Calculated properties

Calculations on RuAlO₄ in P2₁/c, #14 with DFT-r2SCAN yield a formation energy of -2.01 eV per atom.

With SOGGA, we obtain for FePt2B in Pnma (remark: doubtful: it includes the strain energy of another functional's geometry) a formation energy of -0.18 eV per atom.